Calculated properties

r2SCAN+rVV10 shifted to the HSE06 gap gives Ac2Te2S [Cmc21, orthorhombic] a calculated onset above band gap of 0.41 eV, an onset of direct absorption at 10 per μm of 3.07 eV, a direct absorption at 589 nm of 0.13 per μm and an efficiency of an ideal solar cell 0.5 μm thick by direct absorption of 12.8 %.
r2SCAN+U shifted to the HSE06 gap gives RbMoF6 [Immm, orthorhombic] a calculated onset above band gap of 3.55 eV, an onset of direct absorption at 10 per μm of 5.81 eV, a direct absorption at 589 nm of 0.00 per μm and an efficiency of an ideal solar cell 0.5 μm thick by direct absorption of 0.5 %.
r2SCAN+rVV10 shifted to the HSE06 gap predicts that Na2TbPuTe4 [P2/m] (remark: 4f levels left out) has a calculated onset above band gap of 0.07 eV, an onset of direct absorption at 10 per μm of 2.55 eV, a direct absorption at 589 nm of 3.4 per μm and an efficiency of an ideal solar cell 0.5 μm thick by direct absorption of 24.5 %.
r2SCAN shifted to the HSE06 gap predicts that freieslebenite (AgPbSbS3) has a calculated onset above band gap of 0.16 eV, an onset of direct absorption at 10 per μm of 2.06 eV, a direct absorption at 589 nm of 11 per μm and an efficiency of an ideal solar cell 0.5 μm thick by direct absorption of 26.7 %.
r2SCAN shifted to the HSE06 gap + SOC gives Li6BiSb [R-3m, rhombohedral] a calculated onset above band gap of 1.36 eV, an onset of direct absorption at 10 per μm of 2.57 eV, a direct absorption at 589 nm of 3.5 per μm and an efficiency of an ideal solar cell 0.5 μm thick by direct absorption of 3.5 %.
r2SCAN shifted to the HSE06 gap predicts that RbCuTiS3 [P21/m, monoclinic] has a calculated onset above band gap of 0.19 eV, an onset of direct absorption at 10 per μm of 2.00 eV, a direct absorption at 589 nm of 15 per μm and an efficiency of an ideal solar cell 0.5 μm thick by direct absorption of 24.6 %.
r2SCAN+rVV10 shifted to the HSE06 gap gives In2GaI8 [C2/m] a calculated onset above band gap of 0.15 eV, an onset of direct absorption at 10 per μm of 0.77 eV, a direct absorption at 589 nm of 9.5 per μm and an efficiency of an ideal solar cell 0.5 μm thick by direct absorption of 8.3 %.
r2SCAN+rVV10 shifted to the HSE06 gap predicts that Cs2VTe3 [Cmcm, orthorhombic] has a calculated onset above band gap of 0.22 eV, an onset of direct absorption at 10 per μm of 1.32 eV, a direct absorption at 589 nm of 19 per μm and an efficiency of an ideal solar cell 0.5 μm thick by direct absorption of 20.7 %.
r2SCAN+rVV10 shifted to the HSE06 gap predicts that RbCdNpTe3 [P21/m, monoclinic] has a calculated onset above band gap of 0.03 eV, an onset of direct absorption at 10 per μm of 2.12 eV, a direct absorption at 589 nm of 8.6 per μm and an efficiency of an ideal solar cell 0.5 μm thick by direct absorption of 28.7 %.
r2SCAN+rVV10 shifted to the HSE06 gap gives MnSbSe2I [C2/m, monoclinic] a calculated onset above band gap of 0.34 eV, an onset of direct absorption at 10 per μm of 2.54 eV, a direct absorption at 589 nm of 0.60 per μm and an efficiency of an ideal solar cell 0.5 μm thick by direct absorption of 16.4 %.
r2SCAN+rVV10 shifted to the HSE06 gap gives Fr2NaSb [P63/mmc, hexagonal] a calculated onset above band gap of 0.29 eV, an onset of direct absorption at 10 per μm of 1.80 eV, a direct absorption at 589 nm of 33 per μm and an efficiency of an ideal solar cell 0.5 μm thick by direct absorption of 18.2 %.
r2SCAN shifted to the HSE06 gap predicts that Li2MnRhO6 [C2] has a calculated onset above band gap of 0.23 eV, an onset of direct absorption at 10 per μm of 1.69 eV, a direct absorption at 589 nm of 52 per μm and an efficiency of an ideal solar cell 0.5 μm thick by direct absorption of 24.9 %.
r2SCAN shifted to the HSE06 gap gives GdZn3N3 [P63/mmc, hexagonal] a calculated onset above band gap of 0.03 eV, an onset of direct absorption at 10 per μm of 3.29 eV, a direct absorption at 589 nm of 3.0 per μm and an efficiency of an ideal solar cell 0.5 μm thick by direct absorption of 25.1 %.
r2SCAN+U shifted to the HSE06 gap predicts that SrAgCoF6 [P42nm, tetragonal] has a calculated onset above band gap of 0.01 eV, an onset of direct absorption at 10 per μm of 2.82 eV, a direct absorption at 589 nm of 0.00 per μm and an efficiency of an ideal solar cell 0.5 μm thick by direct absorption of 10.6 %.
r2SCAN+rVV10 shifted to the HSE06 gap gives Sr2ZnHfSe5 [Cmc21, orthorhombic] a calculated onset above band gap of 0.47 eV, an onset of direct absorption at 10 per μm of 3.18 eV, a direct absorption at 589 nm of 1.5 per μm and an efficiency of an ideal solar cell 0.5 μm thick by direct absorption of 19.8 %.
r2SCAN+rVV10 shifted to the HSE06 gap gives Ag2MoO2F4 [C2/m, monoclinic] a calculated onset above band gap of 0.24 eV, an onset of direct absorption at 10 per μm of 2.61 eV, a direct absorption at 589 nm of 0.00 per μm and an efficiency of an ideal solar cell 0.5 μm thick by direct absorption of 10.7 %.
r2SCAN+U+rVV10 shifted to the HSE06 gap gives RbMoH2Cl8 [P-1, triclinic] a calculated onset above band gap of 0.10 eV, an onset of direct absorption at 10 per μm of 2.56 eV, a direct absorption at 589 nm of 5.9 per μm and an efficiency of an ideal solar cell 0.5 μm thick by direct absorption of 27.3 %.
r2SCAN shifted to the HSE06 gap predicts that AgCrO4 [P21/c, monoclinic] has a calculated onset above band gap of 0.04 eV, an onset of direct absorption at 10 per μm of 1.70 eV and an efficiency of an ideal solar cell 0.5 μm thick by direct absorption of 28.1 %.
r2SCAN+rVV10 shifted to the HSE06 gap gives Tl3YSc2Se6 [C2/m, monoclinic] a calculated onset above band gap of 1.06 eV, an onset of direct absorption at 10 per μm of 2.96 eV, a direct absorption at 589 nm of 0.18 per μm and an efficiency of an ideal solar cell 0.5 μm thick by direct absorption of 8.1 %.
r2SCAN shifted to the HSE06 gap + SOC predicts that Ca4NpN5 [I4/m, tetragonal] has a calculated onset above band gap of 0.07 eV, an onset of direct absorption at 10 per μm of 2.97 eV, a direct absorption at 589 nm of 0.00 per μm and an efficiency of an ideal solar cell 0.5 μm thick by direct absorption of 14.5 %.
r2SCAN+rVV10 shifted to the HSE06 gap predicts that C24H10Br2F8N4 [P-1, triclinic] has a calculated onset above band gap of 0.15 eV, an onset of direct absorption at 10 per μm of 3.00 eV, a direct absorption at 589 nm of 0.00 per μm and an efficiency of an ideal solar cell 0.5 μm thick by direct absorption of 5.5 %.
r2SCAN+rVV10 shifted to the HSE06 gap gives Rb2PbUS4 [P2/m, monoclinic] a calculated onset above band gap of 0.29 eV, an onset of direct absorption at 10 per μm of 3.14 eV, a direct absorption at 589 nm of 0.00 per μm and an efficiency of an ideal solar cell 0.5 μm thick by direct absorption of 7.0 %.
r2SCAN+rVV10 shifted to the HSE06 gap gives CeSe2S [P21/m, monoclinic] a calculated onset above band gap of 0.11 eV, an onset of direct absorption at 10 per μm of 1.72 eV, a direct absorption at 589 nm of 24 per μm and an efficiency of an ideal solar cell 0.5 μm thick by direct absorption of 28.0 %.
r2SCAN+rVV10 shifted to the HSE06 gap predicts that Ba5Bi2O2 [C2/m, monoclinic] has a calculated onset above band gap of 0.07 eV, an onset of direct absorption at 10 per μm of 1.92 eV, a direct absorption at 589 nm of 17 per μm and an efficiency of an ideal solar cell 0.5 μm thick by direct absorption of 29.6 %.
r2SCAN+rVV10 shifted to the HSE06 gap predicts that SrPa2Se6 [P-31m] has a calculated onset above band gap of 0.14 eV, an onset of direct absorption at 10 per μm of 2.64 eV, a direct absorption at 589 nm of 0.00 per μm and an efficiency of an ideal solar cell 0.5 μm thick by direct absorption of 11.7 %.
r2SCAN+rVV10 shifted to the HSE06 gap gives Bi2MnSe4 [C2/m, monoclinic] a calculated onset above band gap of 0.39 eV, an onset of direct absorption at 10 per μm of 2.08 eV, a direct absorption at 589 nm of 11 per μm and an efficiency of an ideal solar cell 0.5 μm thick by direct absorption of 19.8 %.
r2SCAN+rVV10 shifted to the HSE06 gap gives Ba5Sb2AsO [Cmc21, orthorhombic] a calculated onset above band gap of 0.12 eV, an onset of direct absorption at 10 per μm of 0.85 eV, a direct absorption at 589 nm of 16 per μm and an efficiency of an ideal solar cell 0.5 μm thick by direct absorption of 16.3 %.
r2SCAN+rVV10 shifted to the HSE06 gap predicts that ordered BaTe0.5Se2.5 [Cm, monoclinic] has a calculated onset above band gap of 0.07 eV, an onset of direct absorption at 10 per μm of 1.35 eV and an efficiency of an ideal solar cell 0.5 μm thick by direct absorption of 29.2 %.
r2SCAN+rVV10 shifted to the HSE06 gap predicts that 2H-GaS has a calculated onset above band gap of 0.51 eV, an onset of direct absorption at 10 per μm of 4.00 eV, a direct absorption at 589 nm of 0.00 per μm and an efficiency of an ideal solar cell 0.5 μm thick by direct absorption of 4.9 %.
r2SCAN shifted to the HSE06 gap predicts that Sr2BiGaO6 [I4/m, tetragonal] has a calculated onset above band gap of 0.53 eV, an onset of direct absorption at 10 per μm of 2.71 eV, a direct absorption at 589 nm of 0.018 per μm and an efficiency of an ideal solar cell 0.5 μm thick by direct absorption of 12.2 %.
r2SCAN+U shifted to the HSE06 gap gives NaCe2Br6 [P-31m] a calculated onset above band gap of 0.12 eV, an onset of direct absorption at 10 per μm of 0.81 eV, a direct absorption at 589 nm of 2.2 per μm and an efficiency of an ideal solar cell 0.5 μm thick by direct absorption of 14.5 %.
r2SCAN+U shifted to the HSE06 gap gives Na2NiAlO4 [P2/m, monoclinic] a calculated onset above band gap of 0.24 eV, an onset of direct absorption at 10 per μm of 2.18 eV, a direct absorption at 589 nm of 0.00 per μm and an efficiency of an ideal solar cell 0.5 μm thick by direct absorption of 17.2 %.